Calculated properties

Crystal & Symmetry & System & Functional & Remark & Result \\
\hline
ScLiSn & F-43m & Zn substituting for Li, 1 in 8 & revPBE & doubtful: it includes the strain energy of another functional's geometry & substitution energy 0.01 eV \\
InS (indium monosulfide) & P6₃/mmc, No. 194 & free-standing 2D crystal, 2 layers thick & PBE+D3(BJ) & - & valence band maximum below the vacuum level 6.13 eV \\
ordered Mg₀.₂Cd₀.₂Zn₀.₆O & Cm, No. 8 & - & MACE-MPA-0 (machine-learned potential) & - & volume per atom 13.2 Å³/atom \\
GeSc2Se2Te2 & Imm2 & - & GGA-PBE & - & lattice parameter a 5.689 Å; cell length b 5.774 Å; lattice constant c 11.32 Å; density ρ 5.142 g/cc; ⟨d_NN⟩ 2.725 Å; smallest interatomic separation 2.651 Å \\
Ba2LaTaO6 & R-3 & neutral Ta interstitial, 30-atom cell & r2SCAN meta-GGA & - & maximum host-atom displacement Δr_max 1.644 Å \\
Fe₂AsI & P4mm, No. 99 & free-standing 2D crystal, 2 layers thick & PBE+D3(BJ) & - & electronic DOS in a window of about ±0.2 eV centered on the Fermi energy 0.598 states/eV per atom; spin polarization around the Fermi energy 6.60 %; maximum spin magnetic moment on a single atom 2.418 Bohr magnetons \\
SrHfBi4Sb2 & P-4m2 & - & PET-OMat-S (machine-learned potential) & - & formation energy per atom -0.15 eV per atom \\
Li₄NF & I4₁/a, No. 88 & Fᵢ⁰ center, simulation box of 24 atoms & PBE+D3 & - & net spin magnetization integrated over the cell 1 Bohr magnetons; maximum spin magnetic moment on a single atom 0.372 Bohr magnetons \\